Calculated properties

zincblende Si0.5Ge0.5, vacancy–F defect pair (V(Ge)–F(i)), chemically ordered alloy, total spin moment of 2 μ_B in the -1 charge state and 1 μ_B in the -2 charge state
functional: DFT (r2SCAN)
remark: the spin is unsure; one charge would lose its carrier to a band; from an extrapolated curve; such barriers missed their lab check, and real ones can be far lower
Marcus activation energy for electron capture by the defect in charge state -1: 0.05 eV
classical hole-capture energy barrier from the crossing of the configuration-coordinate curves, initial charge -2: 1.10 eV
Marcus barrier for valence-band hole capture by the -2 charge state: 0.93 eV

beta-Si3N4 (space group P63/m), As on Si's site, net spin 0 μB at charge +1 and 1 μB at charge 0
functional: HISS
remark: one charge is never the lowest (negative U); this method missed its lab check
transition level ε(+1/0) measured from the VBM: 4.34 eV
transition level ε(+1/0) measured down from the CBM: 2.29 eV

bare (-111) surface of monoclinic ZrO2, C atom (bonded to 2 H, N and C; one of 3 alike) of intact adsorbed Hf(NEtMe)4, surface concentration Γ = 0.75 nm⁻²
functional: HSE06 ΔSCF on r2SCAN+rVV10 geometries
remark: not checked against measurements
C 1s XPS peak shift in binding energy, referenced to C with bonds to 2 H, N and C in Hf(NEtMe)4 vapour: -0.50 eV

free-standing (100) slab of polar orthorhombic (Pca21) HfO2 with 6 cation layers, polar c axis, +3% in-plane biaxial strain, unpassivated
functional: LDA on r2SCAN+rVV10 geometries
remark: not checked against measurements
energy of the corresponding bulk at the same strain with respect to unstrained monoclinic (P21/c) bulk: 172.0 meV per cation